Computed values

Task: estimate the derived from AMSET without the carriers' screening of phonons (r2SCAN's bands fitted to HSE06's, with spin-orbit coupling), and from the phonons' Boltzmann equation (r2SCAN) result for kesterite-type ZnAg2GeS4.
Answer: peak n-type ZT at 600 K with the lattice thermal conductivity scaled from 300 K 0.511

Task: estimate the derived from AMSET without the carriers' screening of phonons (r2SCAN's bands fitted to HSE06's, with spin-orbit coupling), and from the phonons' Boltzmann equation (r2SCAN+rVV10) result for Bi2OS2 [#12].
Answer: peak n-type ZT at 600 K with the lattice thermal conductivity scaled from 300 K 0.318

Q: What does derived from AMSET without the carriers' screening of phonons (r2SCAN's bands fitted to HSE06's, with spin-orbit coupling), and from the phonons' Boltzmann equation (r2SCAN+rVV10) give for ZnSr2S3 [#62]?
A: The peak n-type ZT at 600 K with the lattice thermal conductivity scaled from 300 K is 0.111.

Q: What does derived from AMSET without the carriers' screening of phonons (r2SCAN's bands fitted to HSE06's, with spin-orbit coupling), and from the phonons' Boltzmann equation (r2SCAN+rVV10) give for CuLi2Sb [#216]?
A: The peak n-type ZT at 600 K with the lattice thermal conductivity scaled from 300 K is 0.57.

Q: What does derived from AMSET without the carriers' screening of phonons (r2SCAN's bands fitted to HSE06's, with spin-orbit coupling), and from the phonons' Boltzmann equation (r2SCAN+rVV10) give for AlZnPS [#160]?
A: The peak n-type ZT at 600 K with the lattice thermal conductivity scaled from 300 K is 0.089.

Task: estimate the derived from AMSET without the carriers' screening of phonons (r2SCAN's bands fitted to HSE06's, with spin-orbit coupling), and from the phonons' Boltzmann equation (r2SCAN+rVV10) result for NaSb3O4Br2 [#38].
Answer: peak n-type ZT at 600 K with the lattice thermal conductivity scaled from 300 K 0.088

Task: estimate the derived from AMSET without the carriers' screening of phonons (r2SCAN's bands fitted to HSE06's, with spin-orbit coupling), and from the phonons' Boltzmann equation (r2SCAN) result for Mg2GeSiN4 [Pmn21].
Answer: peak n-type ZT at 600 K with the lattice thermal conductivity scaled from 300 K 0.0057

Task: estimate the derived from AMSET without the carriers' screening of phonons (r2SCAN's bands fitted to HSE06's, with spin-orbit coupling), and from the phonons' Boltzmann equation (r2SCAN+rVV10) result for Na2GeS3 [#14].
Answer: peak n-type ZT at 600 K with the lattice thermal conductivity scaled from 300 K 0.128

Task: estimate the derived from AMSET without the carriers' screening of phonons (r2SCAN's bands fitted to HSE06's, with spin-orbit coupling), and from the phonons' Boltzmann equation (r2SCAN+rVV10) result for GaBeCuSe3 [#8].
Answer: peak n-type ZT at 600 K with the lattice thermal conductivity scaled from 300 K 0.128

Task: estimate the derived from AMSET without the carriers' screening of phonons (r2SCAN's bands fitted to HSE06's, with spin-orbit coupling), and from the phonons' Boltzmann equation (r2SCAN+rVV10) result for In2Ag2TeS3 [#5].
Answer: peak n-type ZT at 600 K with the lattice thermal conductivity scaled from 300 K 0.65

Task: estimate the derived from AMSET without the carriers' screening of phonons (r2SCAN's bands fitted to HSE06's, with spin-orbit coupling), and from the phonons' Boltzmann equation (r2SCAN) result for Ga2BiS4 [#126].
Answer: peak n-type ZT at 600 K with the lattice thermal conductivity scaled from 300 K 0.0298

Q: What does derived from AMSET without the carriers' screening of phonons (r2SCAN's bands fitted to HSE06's, with spin-orbit coupling), and from the phonons' Boltzmann equation (r2SCAN) give for MgAs2 [#98]?
A: The peak n-type ZT at 600 K with the lattice thermal conductivity scaled from 300 K is 0.12.

Q: What does derived from AMSET without the carriers' screening of phonons (r2SCAN's bands fitted to HSE06's, with spin-orbit coupling), and from the phonons' Boltzmann equation (r2SCAN+rVV10) give for BiAs2S4 [P1]?
A: The peak n-type ZT at 600 K with the lattice thermal conductivity scaled from 300 K is 0.376.

Q: What does derived from AMSET without the carriers' screening of phonons (r2SCAN's bands fitted to HSE06's, with spin-orbit coupling), and from the phonons' Boltzmann equation (r2SCAN) give for Cd5TeS4 [#82] (temperature: 300)?
A: The peak n-type ZT at 600 K with the lattice thermal conductivity scaled from 300 K is 0.081.

Task: estimate the derived from AMSET without the carriers' screening of phonons (r2SCAN's bands fitted to HSE06's, with spin-orbit coupling), and from the phonons' Boltzmann equation (r2SCAN+rVV10) result for Ba2GeP2 [#14].
Answer: peak n-type ZT at 600 K with the lattice thermal conductivity scaled from 300 K 0.404

Q: What does derived from AMSET without the carriers' screening of phonons (r2SCAN's bands fitted to HSE06's, with spin-orbit coupling), and from the phonons' Boltzmann equation (r2SCAN) give for chalcopyrite GaLiTe2?
A: The peak n-type ZT at 600 K with the lattice thermal conductivity scaled from 300 K is 0.261.